[PBEsol on HSE06 bands+SOC] GaAl2PAs2 (I-4m2, #119), +3.6% biaxial strain in the (001) plane: electron mobility at 300 K (mean over directions) = 835.9 cm²/(V s), electron mobility at 300 K (in the strained plane, on average) = 967.7 cm²/(V s), electron mobility at 300 K (normal to the strained plane) = 572.2 cm²/(V s), hole mobility at 300 K (mean over directions) = 483.0 cm²/(V s), hole mobility at 300 K (in the strained plane, on average) = 365.3 cm²/(V s), hole mobility at 300 K (normal to the strained plane) = 718.4 cm²/(V s)